Computed values

PBEsol ΔSCF on r2SCAN geometries gives a vacant O site next to Mg at the Sc position (Va$_{O}$–Mg$_{Sc}$) in cubic Sc$_2$O$_3$ (charge -1, on the Sc site with 6 O at 2.12 Å, atom: Mg with 5 O at 2.08 to 2.13 Å, part of the defect) (remark: such values missed their lab check, which had only other elements; the frozen core may make Mg's shifts 10 to 20% too large) a Mg 2p XPS chemical shift vs. Mg on the Sc site (q = -1) of -0.32 eV. HSE06 ΔSCF on r2SCAN geometries predicts that Mg on C's site next to Mg on C's site in C in Fd-3m (charge -2, atom: Mg with 9 C at 1.82 to 2.11 Å and 1 Mg at 2.12 Å, part of the defect) (remark: such values missed their lab check, which had only other elements; one k-point can split like atoms by about 0.3 eV; the frozen core may make Mg's shifts 10 to 20% too large) has a Mg 2p XPS chemical shift vs. Mg on the C site (q = -2) of 2.88 eV. r2SCAN ΔSCF predicts that Mg at the Al position next to Ge at the Al position (Mg$_{Al}$–Ge$_{Al}$) in α-Al$_2$O$_3$ in R$\bar{3}$c, no. 167 (charge 0, atom: Mg with 6 O at 1.93 to 2.13 Å, part of the defect) (remark: such values missed their lab check, which had only other elements; the frozen core may make Mg's shifts 10 to 20% too large) has a Mg 2p XPS chemical shift vs. Mg on the Al site (q = -1) of 0.59 eV, an initial-state Mg 2p binding-energy shift with respect to the Mg_Al defect with charge -1 of 0.59 eV and a core-hole screening contribution to the Mg 2p binding-energy shift with respect to substitutional Mg_Al with charge -1 of 0.00 eV. HSE06 ΔSCF on r2SCAN geometries gives Mg at the Ga position next to Ge at the Ga position (Mg$_{Ga}$–Ge$_{Ga}$) in hexagonal GaN (charge 0, atom: Mg with 4 N at 2.02 to 2.07 Å, part of the defect) (remark: such values missed their lab check, which had only other elements; the frozen core may make Mg's shifts 10 to 20% too large) a Mg 2p XPS chemical shift vs. Mg on the Ga site (q = -1) of 0.52 eV. r2SCAN ΔSCF gives Mg at the Hf position next to Mg at the Hf position (Mg$_{Hf}$–Mg$_{Hf}$) in monoclinic HfO$_2$ in P2$_1$/c, no. 14 (charge -2, atom: Mg with 6 O at 2.05 to 2.32 Å, part of the defect) (remark: such values missed their lab check, which had only other elements; the frozen core may make Mg's shifts 10 to 20% too large) a Mg 2p XPS chemical shift vs. Mg on the Hf site (q = -2) of 0.14 eV, an initial-state Mg 2p binding-energy shift with respect to the Mg_Hf defect with charge -2 of 0.16 eV and a core-hole screening contribution to the Mg 2p binding-energy shift with respect to substitutional Mg_Hf with charge -2 of -0.02 eV. HSE06 ΔSCF on r2SCAN geometries predicts that Al on Ga's site next to Mg on Ga's site in beta-Ga2O3 in C2/m (charge -1, on the Ga site with 6 O at 1.94 to 2.08 Å, atom: Mg with 6 O at 1.98 to 2.15 Å, part of the defect) (remark: such values missed their lab check, which had only other elements; the frozen core may make Mg's shifts 10 to 20% too large) has a Mg 2p XPS chemical shift vs. Mg on the Ga site (q = -1) of 0.05 eV. PBEsol ΔSCF on r2SCAN geometries predicts that Mg on Si's site next to P on Si's site in 4H-SiC in P63mc (4H polytype, charge -1, on the Si site with 4 C at 1.88 to 1.89 Å, atom: Mg with 4 C at 2.07 to 2.11 Å, part of the defect) (remark: such values missed their lab check, which had only other elements; the frozen core may make Mg's shifts 10 to 20% too large) has a Mg 2p XPS chemical shift vs. Mg on the Si site (q = -2) of 0.47 eV. r2SCAN ΔSCF predicts that Ga on Al's site next to Mg on Al's site in wurtzite AlN in P63mc (charge -1, atom: Mg with 4 N at 2.01 to 2.05 Å, part of the defect) (remark: such values missed their lab check, which had only other elements; the frozen core may make Mg's shifts 10 to 20% too large) has a Mg 2p XPS chemical shift vs. Mg on the Al site (q = -1) of -0.01 eV, an initial-state Mg 2p binding-energy shift with respect to the Mg_Al defect with charge -1 of -0.01 eV and a core-hole screening contribution to the Mg 2p binding-energy shift with respect to substitutional Mg_Al with charge -1 of 0.00 eV.